Calculated properties

Crystal, System, Functional, Remark, Result
"H_i in a melt-quenched a-InGaZnO4 model, dT/dt = -270 K/ps during the quench", "168-atom sample no. 5, Fermi level at the conduction band minimum, against ½H2", HSE06, "a learned potential made the glass; the activation energy is too high, to judge by measurements; the highest saddle's energy is only estimated", "formation plus migration energy for long-range diffusion, from the lowest-energy site, charge state +1 0.11 eV"
sublimation 1/2 Ga2(dmae)2(Me)4(s) → GaC6H16NO(g), "molecular crystal, space group Pna21, hypothetical packing copied from the In analogue", r2SCAN+rVV10//rev-vdW-DF2, the same calculation in rev-vdW-DF2 missed its lab check on differences between like compounds, sublimation energy at 0 K without ZPE 114.0 kJ/mol; ΔH_sub(298 K) 109.1 kJ/mol
the reaction RhCl(PF3)2* → RhCl(PF3)* + PF3* on Rh(111) precovered with 5.7 NH per nm², 1.57 nm² cell, harmonic transition-state theory on RPBE//rev-vdW-DF2, "the barrier may be too high, as the path starts above the reactants' lowest state; an earlier saddle may be higher; may be too fast, as any rise to the separated fragments isn't counted", "base-10 logarithm of the forward reaction rate constant in s⁻¹ at 200 °C 2.3; base-10 logarithm of the forward reaction rate constant in s⁻¹ at 300 °C 4.0; base-10 logarithm of the forward reaction rate constant in s⁻¹ at 400 °C 5.2; log10 of the reactive uptake coefficient at 300 °C, excluding site blocking by the layer -3.7"
"bare Mo(110) vs. AlN(0001) with every outermost Al atom capped, NH2:NH3 = 3:1", "initial uptake of MoO2Cl2 after the inhibitor ethanol (100 Pa; a full layer wherever it stays), precursor at 10 Pa", transition-state theory on rev-vdW-DF2//r2SCAN+rVV10 (no better than guessing on published processes), "this method missed its lab check on sticking probabilities; first steps on ideal surfaces, not a film's selectivity; the limits are for a further step that takes 1 s or no time; this approach missed its lab check on selectivity; uptake on AlN is rough; uptake on Mo(110) is rough", "lower limit of log10 of the uptake-rate ratio Mo(110)/AlN at 250 °C 3.7; lower limit of log10 of the uptake-rate ratio Mo(110)/AlN at 400 °C 3.4; lower limit of log10 of the uptake-rate ratio Mo(110)/AlN at 550 °C 3.0; upper bound for the uptake rate on Mo(110) relative to that on AlN, as log10, at 250 °C 6.8; upper bound for the uptake rate on Mo(110) relative to that on AlN, as log10, at 400 °C 5.8; upper bound for the uptake rate on Mo(110) relative to that on AlN, as log10, at 550 °C 5.0"